| Compound | Space group | Case | Functional | Result |
|---|---|---|---|---|
| Si8CGe7 | No. 38 | - | DFT-r2SCAN | longest distance from Si to its first shell of neighbours 2.418 Å |
| CoNiSi2 | Pmn21 | -1.5% biaxial strain in the (100) plane | DFT-PBEsol | longest distance from Si to its first shell of neighbours 2.614 Å; strain normal to the (100) plane 2.756 % |
| ordered Ge0.5Si0.5O2 | No. 65 | +2% uniaxial strain along [100] | DFT-PBEsol | longest distance from Si to its first shell of neighbours 1.841 Å; mean transverse strain -0.230 % |
| GeSi3O8 | C2/m | +0.75% biaxial strain in the (100) plane | DFT-PBEsol | longest distance from Si to its first shell of neighbours 1.846 Å; strain normal to the (100) plane -0.712 % |